Ni2Si (Pnma), (001) surface, 14.0 Å film / PET-OMat-S (machine-learned potential) / surface formation energy 2.1 J m-2
TaW₂Ge₂Si₄ (010) surface (Cm), 6.9 Å thick film / MACE-MPA-0 (machine-learned potential) / surface formation energy 1.6 J m-2
Heusler Co₂FeSi (110) surface, 4.0 Å thick film / MACE-MPA-0 (machine-learned potential) / surface formation energy 2.0 J m-2
rutile VO2 (P42/mnm), (100) surface, 11.3 Å film / DFT-PBEsol / surface formation energy 0.7 J m-2
Ga2Te5 (I4/m), (100) surface, 7.9 Å film / DFT (LDA) (remark: doubtful: it includes the strain energy of another functional's geometry) / surface formation energy 0.3 J m-2
delta-TiH2 (Fm-3m), (110) surface, 7.7 Å film / BLYP (remark: doubtful: it includes the strain energy of another functional's geometry) / surface formation energy 1.3 J m-2
PdNiGeSi (010) surface (Pmc2₁), 17.8 Å thick film / DFT (r2SCAN) / surface formation energy 1.7 J m-2
Cu (Fm-3m), (110) surface, 5.0 Å film / r2SCAN+rVV10 / surface formation energy 2.1 J m-2; vs experiment: Cu (Fm-3m): mean surface energy 1.65 J/m²
CdCuSe₂ (11-20) surface (R3m), 6.0 Å thick film / MACE-MPA-0 (machine-learned potential) / surface formation energy 0.3 J m-2
ThSi2-type barium digermanide (110) surface (I4₁/amd), 8.4 Å thick film / DFT-PBE (remark: doubtful: it includes the strain energy of another functional's geometry) / surface formation energy 0.5 J m-2
ordered Ga₀.₆Al₀.₄As₀.₂Sb₀.₈ (100) surface (Imm2), 4.3 Å thick film / DFT-PBEsol / surface formation energy 0.5 J m-2
GaAl2AsSb2 (P3m1), (11-20) surface, 6.4 Å film / PET-OMat-S (machine-learned potential) / surface formation energy 0.5 J m-2
ordered K₀.₅Na₀.₅F (11-20) surface (R-3m), 5.2 Å thick film / DFT-PBEsol / surface formation energy 0.5 J m-2
AgCuO₄ (110) surface (Imma), 6.1 Å thick film / PBE+D3(BJ) (remark: doubtful: it includes the strain energy of another functional's geometry) / surface formation energy 0.5 J m-2
W₂MoSi₆ (001) surface (C222), 19.8 Å thick film / DFT-PBE (remark: doubtful: it includes the strain energy of another functional's geometry) / surface formation energy 2.0 J m-2
MnP-type nickel germanide (001) surface, 5.7 Å thick film / DFT-PBE (remark: doubtful: it includes the strain energy of another functional's geometry) / surface formation energy 1.4 J m-2